First-principles data

| crystal | space group | functional | calculated bandgap [eV] |
|---|---|---|---|
| TiSiO4 | Cmmm, #65 | DFT-HSE06 | 2.68 |